Formula & System & Theory & Remark & Result \\
\hline
Zn(iPr-amd)(C2H5) adsorbed on Co(0001) & iPr-amd: N,N'-diisopropylacetamidinate & rev-vdW-DF2 & - & ΔE_ZPE upon adsorption -0.01 eV; q_ads (Bader) -0.17 e; Δφ on adsorption at 1.33 nm² per adsorbate -1.23 eV; highest harmonic wavenumber of the adsorbate 3057 1/cm \\
Si-terminated PtSi(011) slab (axes b < a < c) carrying adsorbed CH3 & - & rev-vdW-DF2 & - & ΔE_ZPE upon adsorption 0.17 eV; q_ads (Bader) -0.61 e; Δφ on adsorption at 1.58 nm² per adsorbate -0.18 eV; highest harmonic wavenumber of the adsorbate 3026 1/cm \\
CH3 on the Al-terminated (001) surface of θ-phase CuAl2 & - & rev-vdW-DF2 & - & ΔE_ZPE upon adsorption 0.13 eV; q_ads (Bader) -0.72 e; Δφ on adsorption at 1.46 nm² per adsorbate 0.09 eV; highest harmonic wavenumber of the adsorbate 3010 1/cm \\
SiH3N(C(CH3)(NCH3))(CH3) adsorbed on Si-terminated IrSi(011) (axes b < a < c) & - & rev-vdW-DF2 & some starts fell apart, so it may be short-lived & ΔE_ZPE upon adsorption 0.05 eV; q_ads (Bader) -0.08 e; Δφ on adsorption at 1.57 nm² per adsorbate -1.17 eV; highest harmonic wavenumber of the adsorbate 3074 1/cm \\